rev-vdW-DF2 predicts that RhI(ads) → Rh(ads) + I(ads) on mixed Al/Rh-terminated RhAl(110) has a Rh–I distance in the transition state, breaking bond of 3.54 Å, a magnitude of the imaginary frequency at the transition state in the rigid-slab approximation of 29 cm⁻¹, a Bader charge on the adsorbate in the transition state (net) of -1.35 e and a ΔE_ZPE‡ for the forward reaction of -0.01 eV.

rev-vdW-DF2 gives the reaction RhI* → Rh* + I* on Rh(111) a Rh–I distance in the transition state, breaking bond of 3.40 Å, a magnitude of the imaginary frequency at the transition state in the rigid-slab approximation of 51 cm⁻¹, a Bader charge on the adsorbate in the transition state (net) of -0.02 e and a ΔE_ZPE‡ for the forward reaction of 0.00 eV.